| compound | symmetry | case | method | result |
|---|---|---|---|---|
| orthorhombic ordered Cd0.8Hg0.2Se0.4Te0.6 | Imm2, #44 | - | PBEsol | lowest q = 0 optical phonon frequency ν_opt (minus sign if imaginary) 21.36 cm-1 |
| cubic InFe2Ta | Fm-3m, #225 | - | r2SCAN | lowest q = 0 optical phonon frequency ν_opt (minus sign if imaginary) 170.1 cm-1 |
| Cs2AgAuTiS4 | C222 | at 0.5 GPa | r2SCAN | lowest q = 0 optical phonon frequency ν_opt (minus sign if imaginary) 26.91 cm-1; ε∞ (isotropic average) 5.017; n∞ (orientational average) 2.240 |
| tetragonal ZnIrCa2C | P4/mmm, #123 | - | vdW-DF-cx | lowest q = 0 optical phonon frequency ν_opt (minus sign if imaginary) -25.00 cm-1 |